Simulation summary

At the SG4 level, Sc6 Se1 Te2 [C2/m, No. 12] (remark: doubtful: it includes the strain energy of another functional's geometry) shows a formation energy of -1.0 eV per atom. According to r2SCAN+SOC, InCu3Au4Sn4 [C2/m] (remark: doubtful: it includes the strain energy of another functional's geometry) has a formation energy of 0.0 eV per atom. At the HSE06 level, Cu1 Ga4 Ni2 Y1 [R-3m, No. 166] (remark: doubtful: it includes the strain energy of another functional's geometry) shows a formation energy of -0.5 eV per atom. At the r²SCAN level, Bi2 Ga1 [I4/mmm, No. 139] shows a formation energy of 0.2 eV per atom. According to r²SCAN, Al1 Co1 Cu1 [P-62m, No. 189] has a formation energy of -0.1 eV per atom. According to r2SCAN+D4, BaAgInP2 [C2/m] has a formation energy of -0.6 eV per atom. According to HSE06, Ca3PbCu4As4F4 [I4mm] has a formation energy of -1.6 eV per atom. According to r²SCAN, Hf2 Te3 [P2$_1$/m, No. 11] has a formation energy of -0.9 eV per atom. At the SevenNet-0 (machine-learned potential) level, Ba4 Bi3 Li4 Sb1 [I4mm, No. 107] shows a formation energy of -0.9 eV per atom. According to HSE06, ordered Sr$_{0.375}$Ca$_{0.625}$ [R-3m, No. 166] (remark: doubtful: it includes the strain energy of another functional's geometry) has a formation energy of 0.0 eV per atom. At the LDA level, Zr6N6Te2S [P-31m] (remark: doubtful: it includes the strain energy of another functional's geometry) shows a formation energy of -1.8 eV per atom. According to GAM, Cd3 La3 Pt4 Zn1 [Cm, No. 8] (remark: doubtful: it includes the strain energy of another functional's geometry) has a formation energy of -0.5 eV per atom. According to GGA-PBEsol, Ag2 Cu1 Sb1 Te4 [I-42m, No. 121] has a formation energy of 0.0 eV per atom. At the GGA-PBEsol level, MoCoGe [Pnma] shows a formation energy of -0.2 eV per atom. According to rev-vdW-DF2, Br1 Cd1 F2 Tl1 [P4mm, No. 99] has a formation energy of -1.7 eV per atom. At the SOGGA level, Cu2 Pr1 Sn2 [P4/nmm, No. 129] (remark: doubtful: it includes the strain energy of another functional's geometry) shows a formation energy of -0.4 eV per atom. At the r2SCAN+D3(BJ) level, a 2D form of S2 Se4 Sn2 Zr1 [C2/m, No. 12] (1 layer) shows a formation energy of -0.7 eV per atom. At the r²SCAN level, AgCu2 [P-3m1] shows a formation energy of 0.1 eV per atom. At the r²SCAN level, Al1 O1 Zr6 [R-3, No. 148] shows a formation energy of -0.8 eV per atom. At the r2SCAN+D3(BJ) level, a sheet of Hf3S4Se2 [P31m] (1 layer) shows a formation energy of -1.7 eV per atom. At the TM level, Ge1 Hf1 Si2 Ti1 V1 [Pmmn, No. 59] shows a formation energy of -0.5 eV per atom. According to PET-OMat-S (machine-learned potential), MgScS2 [R-3m] has a formation energy of -1.6 eV per atom. According to N12, Ba1 Ge1 S4 Sr1 [P2$_1$/m, No. 11] has a formation energy of -1.4 eV per atom. At the BEEF-vdW level, Ru7CuAl6 [P4/mmm] (remark: doubtful: it includes the strain energy of another functional's geometry) shows a formation energy of -0.5 eV per atom. According to PET-MAD-S 1.6 (machine-learned potential), In4 Sb1 Se3 [I4/mmm, No. 139] has a formation energy of -0.5 eV per atom. At the MACE-MPA-0+D3(BJ) (machine-learned potential) level, S2 Se4 Zr3 [P3m1, No. 156] shows a formation energy of -1.5 eV per atom. According to LDA, RhAsP [P21/c] (remark: doubtful: it includes the strain energy of another functional's geometry) has a formation energy of -0.6 eV per atom. At the rVV10 level, a sheet of CoTeBr [C2/m] (1 layer) shows a formation energy of -0.3 eV per atom. According to HSE06, Ag3 Au3 Ga1 [P6$_3$/m, No. 176] (remark: doubtful: it includes the strain energy of another functional's geometry) has a formation energy of 0.0 eV per atom. At the r2SCAN+D3(BJ) level, a 2D form of ordered HfS$_{1.5}$Te$_{0.5}$ [Pm, No. 6] (1 layer) shows a formation energy of -1.6 eV per atom. At the PET-OMat-S (machine-learned potential) level, Ge1 Mn1 Sc1 [P4/nmm, No. 129] shows a formation energy of -0.6 eV per atom. According to r²SCAN, Ca1 Ga3 In1 Ti2 [Fmm2, No. 42] has a formation energy of -0.4 eV per atom.